First-principles data

At the r2SCAN level, a freestanding 0.93-nm-diameter nanowire oriented along the [110] direction of TiAl in No. 123 (indices of the four-atom cell, 12 atoms per repeat (Al6Ti6), 300 K, axial current) (remark: not checked against measurements; a lower magnetic state may have been missed; magnetic here, unlike the bulk, perhaps spuriously) shows a ballistic conductance G_b of 3.00 G₀, a ballistic electrical conductance divided by cross-section area of 0.339 ×10¹⁵ S/m², a ballistic conductance per area normalized to the bulk value of 0.403, a (σ/τ)/(σ/τ)_bulk at equal constant τ of 0.268 and a proportion of the ballistic conductance G_bal in the spin channel with the higher transmission of 50 %.

According to optB88-vdW on rev-vdW-DF2 geometries, an ordered monolayer of the carboxylic acid C7H6O2 (R-COOH → RCOO* + ½ H2, R = phenyl) on bare WC(0001), ending in W (remark: this kind of calculation missed its lab check; at one density or more, a carboxylate has bent over, and binds through its carbon too; at one density or more, a ring has leant over, and binds through its carbons) has a coverage Γ of lowest E per molecule (tested at 3.42, 3.9 and 4.55) of 3.90 molecules/nm².

According to r²SCAN+rVV10, Zn/Ti co-substituted AlN in the layered hexagonal phase, kept flat, with cation-site fractions of 8.33% and 8.33%, respectively (wz (0001) in-plane lattice, ε_∥ = -2%, 1 SQS, Al40Zn4Ti4N48) has a mean Bader charge on Al atoms of 2.52 e, a mean Bader charge on Zn atoms of 1.11 e, a mean Bader charge on Ti atoms of 2.04 e and a mean Bader charge on N atoms of -2.37 e.

At the HISS level, In on Hf's site next to Lu on Hf's site in monoclinic HfO2 in P21/c (net spin 1 μB at charge -1 and 0 μB at charge -2, in a metastable form at charge -2) (remark: one charge is never the lowest (negative U); the pair isn't bound at some charges; such values missed their lab check) shows an emission bandwidth at 0 K for electron capture by a center of charge -1 of 0.55 eV.

At the r²SCAN on HSE06 geometries level, a nitrogen–yttrium defect pair (NO–YHf) in HfSiO4 in No. 141 (q = 0, S = 1, approx. Cs point group) shows a net spin magnetization summed over all Hf sites of -0.02 electrons, a net spin magnetization summed over all N sites of 1.63 electrons, a net spin magnetization summed over all O sites of 0.38 electrons, a net spin magnetization summed over all Si sites of -0.01 electrons and a net spin magnetization summed over all Y sites of 0.01 electrons.

At the binary-encounter-Bethe (BEB) theory on G0W0 levels//ωB97X-D3(BJ) level, gaseous Sc(SMe)3 (name: tris(methanethiolato)scandium) (remark: not checked against measurements) shows a maximum total electron-impact ionization cross section of 26.0 Å² and an electron energy at the ionization cross section maximum of 64 eV.

At the ωB97M-V/SMD//B3LYP-D4 with no outer waters level, the aqueous conversion of [Mn(C6H5O7)(OH)(H2O)4]²⁻ (distorted octahedral, sextet, ligand bound by 1 carboxyl O, protonated at alcohol O) to [Mn(C6H5O7)(OH)]²⁻ (tetrahedral, sextet, ligand bound by 1 alcohol OH and 2 carboxyl O, protonated at coordinated alcohol O) (balanced by liquid water; ligand, in any protonation state: citrate) (remark: not checked against measurements) shows a standard ΔG at 25 °C of -30.9 kJ mol⁻¹.

According to r2SCAN, the (100) face of Mo2C in No. 60 (ζ-Fe2N-type structure, axes a < c < b, 18.9 Å slab, relaxed in the 1×1 cell, a cut that shares one atomic plane's atoms between the two sides, with C outermost on both sides, for the outermost C atom) has an outward relaxation relative to the bulk-terminated position of -0.29 angstrom, a lateral displacement relative to the bulk-terminated position of 0.08 angstrom, a net Bader charge of -1.20 e and a closest C-Mo contact of 1.969 angstrom.

According to HSE06, a gallium–zinc defect pair (GaAl–ZnAl) in corundum (Al2O3) (charge +1, spin 1, about C1 symmetry, nucleus: O with 3 Al at 1.88 to 1.98 Å and 1 Zn at 2.04 Å, 2.63 Å from the atom with the most spin) (remark: HSE06, which gave the structure, may spread the hole too far) has an a_iso(¹⁷O) of -13.6 MHz, a ¹⁷O dipolar hyperfine coupling T (A∥ = a_iso + 2T) of -18.6 MHz, an e²qQ/h for ¹⁷O of -4.28 MHz, an EFG asymmetry parameter η of 0.75, a local spin population from Voronoi analysis of 0.220 electrons and a s contribution to the site's PAW-sphere spin magnetisation of 0.005 electrons.

According to r2SCAN, interstitial oxygen near the interfaces of SiO2 with the two polar faces of Al0.25Ga0.75N (0.3 Å into the amorphous SiO2 from interface 2, the N face, (000-1), of Al0.25Ga0.75N against SiO2, bonded to 1 Ga + 1 O + 1 Si at charge +2, bonded to 1 Ga + 1 Si at charge -2) (remark: one site in one model; a metastable level in HSE06; not converged with the cell's size; an unsure charge correction; its depth differs with its charge; the same calculation in HSE06 missed its lab check) has a Fermi level position above the Al0.25Ga0.75N VBM where the stable charge state changes between -1 and -2 of 0.41 eV.

At the ωB97X-D3(BJ) level, the transition state of the gas-phase reaction Ru(cyclo[CHCHCHCHN])(EtCp) + Si(OH)3(Si(OH)3) → Ru(Si(OH)3)(EtCp) + Si(OH)3(cyclo[NCHCHCHCH]) (singlet path; second reactant: a molecular model of an oxygen vacancy, which is an Si-Si bond; surface modeled: silica) (remark: another of the model's groups binds in the highest saddle, which may lie too low) shows a distance between the Ru and N atoms of the bond being broken of 2.12 angstrom, a bond order (Mayer) of the Ru–N bond undergoing cleavage of 0.41, a breaking Si-Si bond distance of 3.01 angstrom, a Mayer BO (Si-Si, breaking) of 0.22, an incipient Ru–Si bond distance of 2.24 angstrom and a Ru–Si Mayer bond order (forming bond) of 0.88.

At the ωB97X-D3(BJ) level, the saddle point for the gas-phase TaHI4 + SiH4 → TaH2I3 + SiH3I ligand-exchange reaction (S = 0 pathway) shows an incipient Si–I bond distance of 2.66 angstrom and a Si–I Mayer bond order (forming bond) of 0.70.

At the rev-vdW-DF2 level, (CH3)3CNH2 adsorbed on a Ru(0001) slab already carrying 1.9 chd per nm² (1.59 nm² cell, chd: 1,3-cyclohexadiene) (remark: this method missed its lab check on clean surfaces) shows an E_ad (negative = bound) of -1.12 eV.

According to LDA, (Y, Li) co-doped anatase TiO2 (1 Y_Ti + 1 Li_i in 16 f.u.) (lowest in energy of the arrangements tried, cell shape and volume relaxed) (remark: the same calculation in r2SCAN+rVV10 missed its lab check; the rutile cell can't hold a distortion that may lower it; these methods wrongly put other TiO2 phases below rutile) has an energy difference ΔE relative to the rutile structure of -42.9 meV per formula unit.

At the r2SCAN level, interstitial H in amorphous In-Mg-Zn-O with an In:Mg:Zn atomic ratio of 3:1:2 (averaged over sites) (remark: a learned potential made the glass; not checked against measurements) shows a lowest single-hop barrier for proton transfer to another O, charge +1 of 0.53 eV.

At the RPBE + dilute-defect thermodynamics level, a molybdenum self-interstitial (Mo_{i}) in MoSi2 in No. 139 (most stable open-site configuration found, dumbbells excluded) (remark: not checked against measurements; may not be converged with the cell's size) shows an apparent defect formation energy at 300 °C, stoichiometric composition of 9.37 eV, an apparent defect formation energy at 300 °C, 0.2 at.% excess Mo of 6.13 eV and an apparent defect formation energy at 300 °C, 0.2 at.% excess Si of 11.48 eV.